Computed values

Q: What does PBEsol ΔSCF on r2SCAN geometries give for an O atom (bonded to 3 Hf at 2.03 to 2.08 Å; 0.2 Å from the defect's centre; 4.2 Å into the monoclinic HfO2(010) from the electrode's outer plane) at an O vacancy (4.1 Å into the monoclinic HfO2(010) from the electrode's outer plane) in a stack of TiN(001)/monoclinic HfO<sub>2</sub>(010)/TiN(001) capacitor with excess oxygen (7.5 atoms/nm²) (remark: atoms' shifts narrowly missed their lab check; one small model of the interface; includes a wider rearrangement of the stack; atoms move off their sites; the defect has rebonded away from its first site; a lower structure may be missing; the oxide's binding energies are probably too high)?
A: The O 1s BE (vs. E<sub>F</sub>, calibrated to one measured line) is 530.70 eV.

Q: What does ωB97X-D3(BJ) give for an intermediate of the gas-phase ligand exchange Mo(CH2CHCH2)Cp(CO)2 + Al(CH3)2Cl → MoCpCl(CO)2 + Al(CH2CHCH2)(CH3)2 (singlet state, after bond formation but before bond cleavage)?
A: The S − S(separated reactants) at 298 K and 1 bar is -191.8 J/(mol K) and the net Hirshfeld charge on the first reactant moiety is 0.18 e.